Simulation summary

r2SCAN meta-GGA run on AlTi₃C (space group C2/m), gold-on-titanium substitution, 1 out of 21 finished: substitution energy = 2.25 eV
r2SCAN+D4 run on Al₂GaAs₃ (space group Cmc2₁), neutral missing arsenic atom (next to 3 Al and 1 Ga), 72 atoms per supercell, pure elements as reference (remark: doubtful: it includes the strain energy of another functional's geometry) finished: formation energy = 4.38 eV
r2SCAN+rVV10 run on ZnTiN2 (space group Pna21), (010) surface, 16.2 Å film finished: ionization energy = 4.65 eV
DFT-LDA run on U₃As₄ (space group I4̄3d), neutral missing uranium atom, 28-atom cell, As-rich growth conditions (remark: doubtful: it includes the strain energy of another functional's geometry) finished: formation energy = 1.12 eV
r2SCAN meta-GGA run on GaPdY₂ (space group P4/mmm), germanium-on-gallium substitution, 1 out of 8 finished: substitution energy = -0.28 eV
HSE06 hybrid DFT run on Sn₂Pt₄YCa(112̄0) surface (space group P6̄m2), film thickness 6.8 Å (remark: doubtful: it includes the strain energy of another functional's geometry) finished: surface energy = 1.19 J/m²
r2SCAN+SOC run on ScCuSnS3 (space group Cmc21), (110) surface, 7.2 Å film finished: ionization energy = 5.16 eV
HSEsol run on SnRhSr(100) surface (space group P4/nmm), film thickness 6.7 Å finished: calculated band gap = 0.00 eV